HgInPSe in R3m, holes; HSE06+SOC; maximum PF/τ at 300 K with a Seebeck coefficient of at least 100 μV/K in magnitude 6.2 ×10¹⁰ W/(m K² s); maximum PF/τ at 600 K with a Seebeck coefficient of at least 100 μV/K in magnitude 24 ×10¹⁰ W/(m K² s)
C6H8BKN4 in Cmc2_1, p-type carriers; r2SCAN+SOC (remark: The holes are so heavy that they may hop rather than move in bands, which the calculation assumes); maximum S²σ/τ at 300 K 6.2 ×10¹⁰ W/(m K² s); maximum S²σ/τ at 600 K 6.9 ×10¹⁰ W/(m K² s); maximum S²σ/τ at 900 K 6.9 ×10¹⁰ W/(m K² s)
AlVMoO7 in Pnma, p-type carriers; r2SCAN+SOC; maximum S²σ/τ at 600 K 12 ×10¹⁰ W/(m K² s); maximum S²σ/τ at 900 K 15 ×10¹⁰ W/(m K² s)
Tl4O3 in P2_1/m, p-type carriers; r2SCAN+SOC (remark: The undoped crystal's own electrons and holes change the coefficient by 10 μV/K or more up to 10¹⁸ per cm³ at 900 K, and the second set's often at heavier doping and lower temperature too. Those values hang on the gap, and on giving electrons and holes the same relaxation time. r2SCAN usually makes a gap too narrow. HSE06 gives these bands a gap of 1.19 eV); maximum S²σ/τ at 900 K 35 ×10¹⁰ W/(m K² s)
CaSb2Te4 in R-3m, holes; HSE06+SOC; maximum S²σ/τ at 600 K 8.6 ×10¹⁰ W/(m K² s); maximum S²σ/τ at 900 K 16 ×10¹⁰ W/(m K² s)
monoclinic Na2B12H12, p-type carriers; r2SCAN+SOC (remark: The holes are so heavy that they may hop rather than move in bands, which the calculation assumes); maximum S²σ/τ at 300 K 14 ×10¹⁰ W/(m K² s); maximum S²σ/τ at 600 K 13 ×10¹⁰ W/(m K² s); maximum S²σ/τ at 900 K 12 ×10¹⁰ W/(m K² s)
β-CdP2 in P43212, holes; r2SCAN+SOC; maximum S²σ/τ at 300 K 18 ×10¹⁰ W/(m K² s); maximum S²σ/τ at 600 K 34 ×10¹⁰ W/(m K² s); maximum S²σ/τ at 900 K 40 ×10¹⁰ W/(m K² s)
La2MgSnO6 in P2_1/c, p-type carriers; r2SCAN+SOC; maximum S²σ/τ at 300 K 9.9 ×10¹⁰ W/(m K² s); maximum S²σ/τ at 600 K 19 ×10¹⁰ W/(m K² s); maximum S²σ/τ at 900 K 23 ×10¹⁰ W/(m K² s)